Within RPBE against the same mixture relaxed again, MgPd2Sb (Fm-3m) (compare: mixture) is found to have a RPBE reaction energy for formation from the competing phases of 3 meV per atom.
Within RPBE against the same mixture relaxed again, gamma-Li8Ag5 (compare: mixture) is found to have a RPBE reaction energy for formation from the competing phases of -5 meV per atom.
Within RPBE against the same mixture relaxed again, hexagonal Ca3Ag5 (P-62m, no. 189) (compare: mixture) is found to have a RPBE reaction energy for formation from the competing phases of 16 meV per atom.
Within RPBE against the same mixture relaxed again, orthorhombic Ti3B3N (Cmcm, no. 63) (compare: mixture) is found to have a RPBE reaction energy for formation from the competing phases of 21 meV per atom.
orthorhombic HfTa3Si2 (Fmm2, no. 42) (compare: mixture) was studied in RPBE against the same mixture relaxed again, where its RPBE reaction energy for formation from the competing phases equals 33 meV per atom.
Within RPBE against the same mixture relaxed again, tetragonal Y3HfIr4 (P4/mmm, no. 123) (compare: mixture) is found to have a RPBE reaction energy for formation from the competing phases of 4 meV per atom.
Sc3Zr5N8 (R-3m) (compare: mixture) was studied in RPBE against the same mixture relaxed again, where its RPBE reaction energy for formation from the competing phases equals 4 meV per atom.
tetragonal Hf3Si (P4_2/n, no. 86) (compare: mixture) was studied in RPBE against the same mixture relaxed again, where its RPBE reaction energy for formation from the competing phases equals 31 meV per atom.
Within RPBE against the same mixture relaxed again, Ca2ZnSi2O7 (P-421m) (compare: mixture) is found to have a RPBE reaction energy for formation from the competing phases of 14 meV per atom.
monoclinic Sr2Ag2Sn (C2/c, no. 15) (compare: mixture) was studied in RPBE against the same mixture relaxed again, where its RPBE reaction energy for formation from the competing phases equals 9 meV per atom.
V3CAs (Cmcm) (compare: mixture) was studied in RPBE against the same mixture relaxed again, where its RPBE reaction energy for formation from the competing phases equals -19 meV per atom.
C15 LaRu2 (compare: mixture) was studied in RPBE against the same mixture relaxed again, where its RPBE reaction energy for formation from the competing phases equals 45 meV per atom.
hexagonal Ni2In (P63/mmc) (compare: mixture) was studied in RPBE against the same mixture relaxed again, where its RPBE reaction energy for formation from the competing phases equals 112 meV per atom.
Cr4Al13Si4 (F-43m) (compare: mixture) was studied in RPBE against the same mixture relaxed again, where its RPBE reaction energy for formation from the competing phases equals -42 meV per atom.
hexagonal Y2Ge (P-62m, no. 189) (compare: mixture) was studied in RPBE against the same mixture relaxed again, where its RPBE reaction energy for formation from the competing phases equals 75 meV per atom.
C16 Zr2Ni (I4/mcm, no. 140) (compare: mixture) was studied in RPBE against the same mixture relaxed again, where its RPBE reaction energy for formation from the competing phases equals -13 meV per atom.
Within RPBE against the same mixture relaxed again, monoclinic LaZnC (C2/m, no. 12) (compare: mixture) is found to have a RPBE reaction energy for formation from the competing phases of 26 meV per atom.
Within RPBE against the same mixture relaxed again, tetragonal Ag2CuSbTe4 (I-42m, no. 121) (compare: mixture) is found to have a RPBE reaction energy for formation from the competing phases of 23 meV per atom.
Within RPBE against the same mixture relaxed again, tetragonal FeCuAl (P4/nmm, no. 129) (compare: mixture) is found to have a RPBE reaction energy for formation from the competing phases of 15 meV per atom.
Within RPBE against the same mixture relaxed again, tetragonal hafnium germanate (HfGeO4) (I4_1/a, no. 88) (compare: mixture) is found to have a RPBE reaction energy for formation from the competing phases of -9 meV per atom.
Within RPBE against the same mixture relaxed again, orthorhombic Zr4GaN2 (Cmcm, no. 63) (compare: mixture) is found to have a RPBE reaction energy for formation from the competing phases of 28 meV per atom.
monoclinic CuSn2Sb3 (Cc, no. 9) (compare: mixture) was studied in RPBE against the same mixture relaxed again, where its RPBE reaction energy for formation from the competing phases equals 13 meV per atom.
Within RPBE against the same mixture relaxed again, rhombohedral HfTiC2 (R-3m, no. 166) (compare: mixture) is found to have a RPBE reaction energy for formation from the competing phases of 45 meV per atom.
triclinic Cu3Nb2O8 (P-1, no. 2) (compare: mixture) was studied in RPBE against the same mixture relaxed again, where its RPBE reaction energy for formation from the competing phases equals 41 meV per atom.